First-principles data

formula; symmetry; theory; density of states at the Fermi level [per eV per atom]
YScMgAg; F-43m; DFT (r2SCAN); 0.90